DFT results

r2SCAN run on Al₃YCaO₇ (#4) finished: static relative permittivity = 12.5
r2SCAN+U and HSE06 run on NiCu₂F₆ (#12) finished: static relative permittivity = 5.7
r2SCAN run on As2Te2O9 (Cc) finished: static relative permittivity = 16.3
r2SCAN+U and HSE06 run on PtNiO₃ (#148) finished: static relative permittivity = 9.4